First-principles data

1. amorphous Al2O3 with 7.2 OH per nm², carrying the product of MoF6 → MoF5* + F* (with one of the surface's O pulled off it and onto the Mo in the product's settled form, so that the unit has no bond to the surface), reaction MoOF5* + H2 → MoHOF4* + HF, 1.11 nm² cell: r²SCAN+rVV10 (remark: not checked against measurements; one patch of a glass that a learned potential made; the precursor's own reaction is doubtful; the slab has a lower form) activation barrier relative to the adsorbed state 1.63 eV, apparent activation energy relative to the separated reactants 1.52 eV, reaction energy to the adsorbed products, relative to the separated reactants 0.52 eV, overall reaction energy, separated reactants to separated products 1.05 eV, desorption energy E_des of the gas-phase product 0.54 eV